Computed values

| Compound | Functional | Remark | Barrier height from the separately adsorbed reactants [eV] |
|---|---|---|---|
| elementary step Al(CH3CH(CH2)CH3)3Cl* + Ti(CH3)Cl2* → Al(CH3CH(CH2)CH3)2Cl* + Ti(CH3CH(CH2)CH3)(CH3)Cl2* on the Al termination of Al3Ti(110) | optB88-vdW//rev-vdW-DF2 | the same calculation in rev-vdW-DF2 missed its lab check | 0.94 |